Computed values

DFT-r2SCAN predicts that Sc2SnGe (P21/m) has a plasma energy of 3.52 eV, a root-mean-square Fermi velocity of 4.65 ×10⁵ m/s, a λ × ρ<sub>0</sub> of 19.0 ×10⁻¹⁶ Ω m², a smallest intraband plasma frequency of 2.00 eV, a maximum Drude plasma frequency of 5.21 eV and a figure of merit ρλ along the optimal transport axis of 8.64 ×10⁻¹⁶ Ω m².
r²SCAN shifted to the HSE06 gap predicts that Nb<sub>2</sub>Sr<sub>4</sub>O<sub>9</sub> (P-1, No. 2) has an E<sub>onset</sub> (direct absorption, α = 1/μm) of 4.06 eV, a calculated absorption onset energy minus bandgap of 1.02 eV, an E<sub>onset</sub> (direct absorption, α = 10/μm) of 5.00 eV, a direct absorption coefficient at 589 nm of 0.00 per μm and a photovoltaic efficiency limit of a 0.5 μm film from direct optical transitions of 0.5 %.
DFT-r2SCAN predicts that K<sub>5</sub>NpO<sub>8</sub> (I-4, No. 82) has a minimum O–O interatomic distance of 1.45 Å, a closest Np–O contact distance of 1.99 Å and a closest K–O contact distance of 2.52 Å.
r²SCAN+U predicts that V<sub>4</sub>Mn<sub>3</sub>NdO<sub>12</sub> (R-3, No. 148) has a volume of 10.4 A^3/atom.
DFT-r2SCAN predicts that Al<sub>3</sub>Sr<sub>2</sub>Si<sub>4</sub> (Cmce, No. 64) has a mean net atomic charge of Sr from Bader analysis of 1.30 e, a mean net atomic charge of Al from Bader analysis of 1.45 e and a mean net atomic charge of Si from Bader analysis of -1.74 e.
DFT-r2SCAN gives ZrSiSe (P4/nmm, No. 129) a real part of the dielectric function at 633 nm of 11 and an imaginary relative permittivity (2nk) at 633 nm of 11.
DFT-r2SCAN predicts that TaGa<sub>2</sub>SbO<sub>8</sub> (Cmmm, No. 65) has a VB1–VB2 splitting of 0.40 eV.
r²SCAN+U predicts that wolframite-type NbFeO<sub>4</sub> has a calculated volume deformation potential of the minimum direct band gap of -0.57 eV, a normalized volume derivative of the magnetic moment, (V/M)(dM/dV) of 0.06 and a bulk modulus (K) of 200 GPa.